First-principles data

chalcopyrite As<sub>2</sub>BeSi was studied in Boltzmann equation in r2SCAN, where its κ<sub>ph</sub> anisotropy ratio (max/min, 300 K, r2SCAN-BTE) equals 1.01, its lowest principal lattice thermal conductivity at 300 K from the phonon Boltzmann equation with r2SCAN force constants equals 123.64 W/m·K, its mean relative phonon linewidth at 300 K (r2SCAN) equals 0.2 % and its κ<sub>l</sub>,avg (300 K, phonon BTE, r2SCAN) equals 124.00 W/m·K. Rb3CuO2 (P41212) was studied in r2SCAN+U, where its net magnetic moment μ equals 0.00 μB/atom. TiTaSi (Fddd) was studied in G0W0 from r2SCAN, where its hot-electron lifetime at 2 eV (G0W0) equals 5.0 fs, its inelastic mean free path (IMFP) of 2 eV electrons from G₀W₀ equals 1.2 nm, its inelastic mean free path (IMFP) of 5 eV electrons from G₀W₀ equals 0.3 nm, its τ<sub>h</sub> at 2 eV (G₀W₀) equals 5.4 fs and its G0W0 hole inelastic mean free path at 2 eV equals 1.2 nm. Within DFT-r2SCAN, the (110) surface of C15 CaPd2 (Fd-3m) is found to have a surface formation energy of 1.26 J/m². Within DFT-r2SCAN, monoclinic BiMgO<sub>3</sub> (P2<sub>1</sub>/c) is found to have a density of 7.30 g/cm3, an energy relative to the most stable decomposition products of 117 meV per atom and an E<sub>coh</sub> per atom of 4.24 eV per atom. Within PBE0, LiBeBO3 (P21/c) (remark: without LO-TO splitting) is found to have a highest-frequency Γ mode without LO–TO splitting of 1462 1/cm. inverse trirutile Mn<sub>2</sub>O<sub>6</sub>Te (P2<sub>1</sub>/c) was studied in DFT-r2SCAN (remark: the magnetic order is undecided), where its net magnetic moment μ equals 0.00 μB/atom. Within r2SCAN's bands fitted to HSE06's (with spin-orbit coupling), tetragonal BeCu<sub>2</sub>SiTe<sub>4</sub> (I-42m) is found to have an E<sub>g</sub> of the adopted band structure in HSE06 with spin-orbit interaction of 0.62 eV. Within DFT-r2SCAN, tetragonal AlNbPd<sub>2</sub> (P4/mmm) is found to have a formation energy of -0.62 eV per atom. Within r2SCAN+rVV10, cubic BiNiSe (P2<sub>1</sub>3) is found to have a density of 9.69 g/cm3, an energy relative to the most stable decomposition products of -1 meV per atom, an E<sub>coh</sub> per atom of 3.64 eV per atom and a density of states at the Fermi energy of 0.456 per eV per atom. Within r2SCAN+rVV10, the (01-12) surface of La4SiO2 (R-3m) (remark: perhaps lowered by a distortion) is found to have a surface formation energy of 0.81 J/m². tetragonal N<sub>4</sub>TaTi<sub>4</sub> (I4/m) was studied in DFT-r2SCAN, where its density equals 7.44 g/cm3, its E<sub>coh</sub> per atom equals 6.79 eV per atom and its density of states at the Fermi energy equals 0.40 per eV per atom. Within r2SCAN+rVV10, rhombohedral Bi<sub>4</sub>Se<sub>3</sub>Te<sub>3</sub> (R3m) is found to have a bulk elastic modulus of 31 GPa. The (10-14) surface of CoCu3Al6 (P3m1) (no spin) was studied in DFT-r2SCAN, where its surface formation energy equals 1.62 J/m². Within BSE on r2SCAN, SrBiS2F (P4/nmm) is found to have a F K-edge XLD of 0.429 Mb and an E<sub>CBM</sub> − E<sub>peak</sub> for the first F K-edge XANES peak (BSE) of -2.5 eV. Within DFT-r2SCAN, monoclinic Co<sub>2</sub>Er<sub>3</sub>Ge<sub>4</sub> (C2/m) (remark: 4f moments left out) is found to have a largest local moment of 1.13 Bohr magnetons, a magnetization of 0.00 T, a magnitude of the spin polarisation P at the Fermi energy of 0.00 % and an E(lowest non-FM order) − E(FM) of -15 meV per magnetic atom. Within r2SCAN+rVV10, orthorhombic In<sub>3</sub>La<sub>7</sub>N<sub>2</sub> (Cmmm) is found to have a density of 6.84 g/cm3, an energy relative to the most stable decomposition products of 39 meV per atom, an E<sub>coh</sub> per atom of 4.89 eV per atom and a density of states at the Fermi energy of 0.68 per eV per atom. Within r2SCAN+rVV10, Hg5Se (C2/m) is found to have a bulk elastic modulus of 46 GPa. Within DFT-HSE06, InCrF6 (R-3) (remark: without scattering by spins) is found to have a lattice thermal conductivity along the a axis at 300 K from the Boltzmann transport equation with HSE06 of 3.76 W/m·K, a lattice thermal conductivity κ<sub>b</sub> at 300 K from HSE06 BTE calculations of 3.76 W/m·K, a lattice thermal conductivity along the c axis at 300 K (BTE, HSE06) of 5.42 W/m·K, a mean phonon thermal conductivity κ<sub>ph</sub> at 300 K for isotopically pure material (Boltzmann transport, HSE06) of 4.31 W/m·K and a lattice thermal conductivity along the most conductive direction at 300 K from the Boltzmann transport equation with HSE06 of 5.42 W/m·K. Ba2Nb5O9 (P4/mmm) was studied in phonons alone in r2SCAN, at 300 K, where its electron MFP at 300 K equals 14.1 nm and its phonon-limited electrical resistivity at 300 K equals 23.87 μΩ cm. orthorhombic Gd<sub>2</sub>Te<sub>3</sub> (Pnma) was studied in DFT-r2SCAN, where its formation energy equals -1.64 eV per atom. Within DFT-r2SCAN, La3Pd2Al9 (Immm) is found to have a V/N of 20.4 Å^3/atom. cubic Bi<sub>3</sub>Sc<sub>4</sub> (I-43d) was studied in r2SCAN+rVV10, where its density equals 7.66 g/cm3, its energy relative to the most stable decomposition products equals 14 meV per atom, its E<sub>coh</sub> per atom equals 4.26 eV per atom and its density of states at the Fermi energy equals 0.34 per eV per atom. Within a fit to the RPA's screening (on r2SCAN's bands), Cu2Ga2Te3Se (C2) is found to have a screening wave vector of 1.19 Å⁻¹. monoclinic CoO<sub>6</sub>P<sub>2</sub> (C2/c) was studied in DFT-r2SCAN, where its largest local moment equals 2.60 Bohr magnetons, its magnetization equals 0.00 T and its E(lowest non-FM order) − E(FM) equals -13 meV per magnetic atom. Bi2NiO6 (P42/mnm) (double counting: following, bands: r2scan, kelvin: 600, wavelength: 633) was studied in r2SCAN+DMFT at 600 K with a U on the anions (remark: as a metal, which may be false), where its band gap in the paramagnetic state (DMFT optics) equals 0.0 eV, its DMFT reflectance at 633 nm equals 19 %, its absorption coefficient at a wavelength of 633 nm from dynamical mean-field theory equals 4.5 per μm, its ratio of DMFT to DFT optical spectral weight up to 0.5 eV equals 5 %, its DMFT-calculated solar-weighted absorptance of the optically smooth metal equals 82 % and its light transmittance τ<sub>v</sub> (metal film, thickness 10 nm, DMFT) equals 78 %. Within DFT-r2SCAN, orthorhombic BaHg<sub>2</sub>O<sub>3</sub> (Immm) is found to have a G of 27 GPa and a Young's modulus of 73 GPa. Cd2MnTe3 (P3m1) was studied in DFT-HSE06, where its cutoff MFP giving half of the total lattice thermal conductivity at 300 K by the BTE with the HSE06 hybrid functional equals 197.0 nm and its four-phonon scattering rate normalized to the total rate for heat-carrying phonons at 300 K (BTE at the HSE06 level) equals 23.6 %. Sm3TaO7 (C2221) was studied in DFT-HSE06 (remark: 4f levels left out), where its calculated lowest direct bandgap equals 5.40 eV and its calculated band gap including spin-orbit coupling equals 5.01 eV. tetragonal B<sub>2</sub>GaNb<sub>5</sub> (I4/mcm) was studied in DFT-r2SCAN, where its bulk elastic modulus equals 207 GPa. Within DFT-r2SCAN, monoclinic C<sub>2</sub>La<sub>2</sub>Se (C2/c) (remark: without scattering by electrons; metallic, and in good metals electrons carry most of the heat; the lattice part leaves out scattering by electrons, so may be too high) is found to have a BTE-calculated LTC along the a axis at 300 K using r2SCAN of 3.76 W/m·K, a κ<sub>lat</sub>,b (300 K, BTE, r2SCAN) of 3.10 W/m·K, a lattice thermal conductivity along the c axis at 300 K (BTE, r2SCAN) of 3.48 W/m·K, an isotropic average of the lattice thermal conductivity tensor at 300 K without isotopic disorder (phonon Boltzmann equation, r2SCAN meta-GGA) of 3.49 W/m·K and a lattice contribution to the thermal conductivity at 300 K, maximized over direction (Boltzmann equation, r2SCAN functional) of 3.76 W/m·K. tetragonal GeHf<sub>3</sub>O<sub>8</sub> (I-42m) was studied in DFT-HSE06, where its V/N equals 10.8 Å^3/atom.